Computed values

Formula & Space group & Method & Result & expt. \\
\hline
Ca₂CdN₂ (calcium cadmium nitride) & No. 139 & r²SCAN shifted to the HSE06 gap & refractive index perpendicular to the c axis at 589 nm 2.62; index of refraction for c-polarized light (589 nm) 3.48 & - \\
LiGaBr₄ (lithium gallium bromide) & No. 14 & r²SCAN+rVV10 shifted to the HSE06 gap & refractive index at 589 nm for light polarized along b 1.87; n(589 nm) at 40° from c 1.89; index of refraction at 43° to the a-axis for a wavelength of 589 nm 1.92 & - \\
C₂H₁₂Fe₂N₂O₁₀P₂ & No. 14 & r²SCAN+U+rVV10 shifted to the HSE06 gap & n(589 nm) at 35° from c 1.72; refractive index at 589 nm for light polarized along b 1.78; index of refraction at 39° to the a-axis for a wavelength of 589 nm 1.78 & - \\
Cs₃SrCu₂(SCN)₇ & No. 121 & r²SCAN shifted to the HSE06 gap & refractive index perpendicular to the c axis at 589 nm 1.96; index of refraction for c-polarized light (589 nm) 1.78 & Cs3SrCu2(SCN)7 (tetragonal): refractive index = 1.8525 (single crystal, at 589 nm, in the basal plane), refractive index = 1.6982 (single crystal, at 589 nm, along c) \\